Ti2CAs (space group R-3m, no. 166), Mn_Ti, 1 out of 14
functional: r²SCAN
substitution energy E_sub: 2.45 eV

NiGeO3 (space group R-3, no. 148)
functional: LDA+U+SOC
largest single-site spin moment (m_max): 1.762 μ_B
max. abs. orbital moment on a single atom: 0.227 μ_B

La2Rh5B4 (space group Fmmm)
functional: HISS+SOC
average DOS within approximately ±0.4 eV of the Fermi level: 0.238 states/eV per atom

Y5Ge3 (space group P6_3/mcm, no. 193)
functional: r²SCAN
cell parameter a: 8.495 angstrom
c-axis lattice parameter: 6.439 angstrom
measured: a = 8.47, c = 6.35 Å (hexagonal)

BiPd9Ca2 (space group P4/mmm, no. 123), Pt_Pd (site 1 of 4), 1 out of 18
functional: MS-B86bl
remark: doubtful: it includes the strain energy of another functional's geometry
substitution energy E_sub: 0.27 eV

MgGa (space group P-6m2), (11-20) surface, 4.7 Å film
functional: PET-OMAD-S (machine-learned potential)
surface energy per unit area: 0.69 J m⁻²

IrSr2, thin (110)-oriented layer, ~8 Å thick
functional: PBEsol
cell parameter a: 5.039 angstrom
cell parameter along the b axis: 7.127 angstrom
average nearest-neighbor distance: 3.021 angstrom
z_max − z_min of the atomic positions: 5.125 angstrom

Pt2BaAs2 (space group I4/mmm, no. 139), Si_As, 1 out of 10
functional: HSE06
remark: doubtful: it includes the strain energy of another functional's geometry
substitution energy E_sub: -0.13 eV

La2PoH4 (space group R-3m), Sb substituting for Po, 1 in 4
functional: PBEsol
substitution energy E_sub: 1.29 eV

Ba3Pd2Ga2 (space group Immm), (100) surface, 6.5 Å film
functional: r²SCAN+SOC
remark: doubtful: it includes the strain energy of another functional's geometry
surface energy per unit area: 0.62 J m⁻²

Al3Ni4Fe (space group Cmmm, no. 65)
functional: r²SCAN
remark: not the ground state
average DOS within approximately ±0.4 eV of the Fermi level: 0.606 states/eV per atom
spin polarisation in the vicinity of the Fermi level: -33.04 %
largest single-site spin moment (m_max): 3.116 μ_B

TlAsTe2 (space group R3m, no. 160), neutral V_Te (site 2 of 2), 28-atom simulation cell
functional: WC
computed max. energy gap near EF: 0.594 eV
computed energy gap between occupied and unoccupied states: 0.000 eV
measured: undoped TlAsTe2 (amorphous): optical gap = 0.62 eV (300 K)